The reaction C6H5S* + H* → PhSH at a full inhibitor layer of benzenethiol (bound by PhSH + OH* → C6H5S* + H2O; 4.2 per nm²) on amorphous HfO₂ film surface with an areal OH density of 6.7/nm² (A = 1.19 nm² per cell) was studied in rev-vdW-DF2//r2SCAN+rVV10 (remark: r2SCAN+rVV10 missed its lab check on layers' densities and losses; one patch of a glass that a learned potential made), where its activation energy barrier equals 0.46 eV, its ΔE_rxn (adsorbed products) equals 0.14 eV, its overall reaction energy to the desorbed, non-interacting products equals 1.24 eV and its desorption energy E_des of the gas-phase product equals 1.10 eV.
gaseous IrCl(CO) (name: carbonylchloroiridium) was studied in ωB97M-V//ωB97X-D3(BJ), where its ground state multiplicity M equals 3.